Task: estimate the DFT-r2SCAN result for the (110) Hf2ZrC3 surface (space group I4/mmm, No. 139) (4.6 Å film).
Answer: DOS within ~0.2 eV of EF 0.076 states/eV per atom

Q: What does DFT-HSE06 give for a Ge atom occupying a Nb lattice site (Ge_Nb) in palmierite-type Ba3Nb2O8 (1 in 4)?
A: The computed largest spacing between adjacent energy levels near the Fermi level is 5.183 eV, the computed E_gap (HOMO-LUMO) is 0.613 eV, the M_tot per cell is 1 μ_B and the largest local magnetic moment (spin contribution) is 0.478 μ_B.

Task: estimate the r²SCAN+D3(BJ) result for the (100) In4GaAs2Sb3 surface (space group I-4m2, No. 119) (8.9 Å film).
Answer: ionization potential 4.7 eV

Task: estimate the DFT-HSE06 result for TiGeO4 (space group I-4m2, No. 119).
Answer: computed band gap 4.0 eV

Task: estimate the MVS result for the (11-20) surface of AuSn2Bi (space group R3m) (4.3 Å film) (remark: doubtful).
Answer: DOS within ~0.2 eV of EF 0.433 states/eV per atom

In the lab, WTe2 (Pmn21) shows a formation enthalpy of -38 kJ/mol, or -0.131 eV/atom (single crystal, 298.15 K, fluorine combustion calorimetry).
Q: What does DFT-r2SCAN give for Td-tungsten(IV) telluride (remark: doubtful: it includes the strain energy of another functional's geometry)?
A: The ΔHf is -0.1 eV per atom.

Q: What does DFT-PBEsol give for the (001) Hf2Sb surface (space group I4/mmm, No. 139) (18.9 Å film)?
A: The surface energy γ is 2.5 J/m2.

Task: estimate the HLE16 result for a Rb atom occupying a Ba lattice site (Rb_Ba) in BaTi2HfO6 (space group Pmn2_1, No. 31) (1 in 4).
Answer: M_tot per cell 6.999 μ_B and largest local magnetic moment (spin contribution) 1.009 μ_B

Q: What does DFT-HSE06 give for a neutral Te monovacancy (V_Te) (next to 3 Ba and 3 Sn) in Ba2SnTe3 (space group P-3m1, No. 164) (24-atom cell)?
A: The mean outward relaxation of the nearest neighbours around the defect is -0.125 Å and the maximum atomic displacement in the host lattice is 0.461 Å.

Task: estimate the DFT-PBEsol result for a neutral F vacancy in CsFeGaF6 (space group P312) (27-atom cell).
Answer: M_tot per cell 13 μ_B and largest local magnetic moment (spin contribution) 3.663 μ_B

Task: estimate the DFT-PBEsol result for Ta5VCo10 (space group Immm, No. 71).
Answer: DOS within ~0.4 eV of EF 0.968 states/eV per atom, spin polarisation in the vicinity of the Fermi level 3.09 %, ω_max(Γ) of the simulation cell 282.6 1/cm, largest local magnetic moment (spin contribution) 0.304 μ_B and energy relative to the composition-weighted average of V3Co5 and Ta3Co5 in their Cmmm forms -10.35 meV per atom

Q: What does DFT-r2SCAN give for the (010) Ba2N2At surface (space group C2/c, No. 15) (8.8 Å film)?
A: The electron affinity χ is 1.8 eV.

Task: estimate the DFT-r2SCAN result for neutral Ru on the vanadium site (Ru_V) in VRuCoPt (space group Pmmm, No. 47) (32-atom cell).
Answer: mean outward relaxation of the nearest neighbours around the defect 0.009 Å and maximum atomic displacement in the host lattice 0.037 Å

Task: estimate the DFT-HSE06 result for a (001)-oriented surface of plutonium antimonide (PuSb) (space group Fm-3m, No. 225) (12.3 Å film) (remark: doubtful: it includes the strain energy of another functional's geometry).
Answer: surface energy γ -0.4 J/m2

Task: estimate the TM result for the (100) surface of RhCuSe4 (space group P2/m) (19.2 Å film) (remark: doubtful: it includes the strain energy of another functional's geometry).
Answer: surface energy γ 0.5 J/m2

Q: What does DFT-PBEsol give for Mn2Fe7Co (space group P1, No. 1)?
A: The magnetization M is 1.9 μ_B/atom.

Q: What does MACE-MPA-0+D3(BJ) (machine-learned potential) give for LuSc2CuO6 (space group P-1, No. 2)?
A: The volume per atom is 11 A^3/atom.

Task: estimate the PET-OMat-S (machine-learned potential) result for TaVGe (space group P4/nmm).
Answer: lowest zone-center optical phonon frequency (negative if imaginary) 71.41 1/cm

Q: What does r²SCAN+rVV10 give for the (11-20) LuCuO2 surface (space group R-3m, No. 166) (3.4 Å film)?
A: The ionization potential is 5.0 eV.

Q: What does vdW-DF2 give for LaYMg4Cd2 (space group P4/mmm, No. 123)?
A: The K0 is 39 GPa.

Task: estimate the PET-OMAD-S (machine-learned potential) result for LiAgAl2Se4 (space group I-4, No. 82).
Answer: volume per atom 23 A^3/atom

Task: estimate the r²SCAN+D3(BJ) result for ScBiSb2S3Te3 (space group Pm, No. 6).
Answer: harmonic mean of the directional hole effective masses 0.390 m0 and energy relative to the composition-weighted average of Bi2Sb2S3Te3 and Sc2Sb2S3Te3 in their Pm forms -9.499 meV per atom

Q: What does DFT-r2SCAN give for HfIn2 (space group Cmmm, No. 65)?
A: The ΔHf is -0.2 eV per atom.

Q: What does vdW-DF2 give for a neutral I-on-Br antisite in Y2O2BrI (space group P4mm) (48-atom cell, from the pure elements) (remark: doubtful: it includes the strain energy of another functional's geometry)?
A: The energy of formation is 0.8 eV.

Q: What does DFT-HSE06 give for the (010) Ga2Al3P4As surface (space group Imm2, No. 44) (3.9 Å film)?
A: The ionization potential is 6.2 eV.

Task: estimate the DD-r²SCANH result for a neutral Te monovacancy (V_Te) in Mg2Cd2S3Te (space group R3m, No. 160) (32-atom cell).
Answer: computed largest spacing between adjacent energy levels near the Fermi level 1.601 eV and computed E_gap (HOMO-LUMO) 1.601 eV

Task: estimate the DFT-r2SCAN result for the (100) NiIn3 surface (space group P4_2/mnm, No. 136) (10.1 Å film).
Answer: DOS within ~0.2 eV of EF 0.530 states/eV per atom

Q: What does DFT-r2SCAN give for a Fe atom occupying a Co lattice site (Fe_Co) (next to 2 Co, 6 Ni and 4 Pt) in Co3Pt2Ni3 (space group P-4m2, No. 115) (1 in 12)?
A: The DOS within ~0.4 eV of EF is 0.816 states/eV per atom, the spin polarisation in the vicinity of the Fermi level is -66.37 %, the M_tot per cell is 37.19 μ_B and the largest local magnetic moment (spin contribution) is 3.177 μ_B.

Q: What does DFT (LDA) give for a neutral In monovacancy (V_In) in YInSe3 (space group P3m1, No. 156) (35-atom cell) (remark: doubtful)?
A: The M_tot per cell is 0.229 μ_B and the largest local magnetic moment (spin contribution) is 0.058 μ_B.

Task: estimate the HISS result for the (110) MgSc2Co surface (space group P4/mmm, No. 123) (6.6 Å film) (remark: doubtful: it includes the strain energy of another functional's geometry).
Answer: surface energy γ 1.4 J/m2

Q: What does HISS give for the (100) Sr2ZnPAs surface (space group P2_1/m, No. 11) (14.1 Å film) (remark: doubtful: it includes the strain energy of another functional's geometry)?
A: The surface energy γ is 0.4 J/m2.

Task: estimate the DFT-PBEsol result for the (11-20) FeCo3Pd2 surface (space group P-3m1, No. 164) (7.8 Å film).
Answer: magnetization M 1.5 μ_B/atom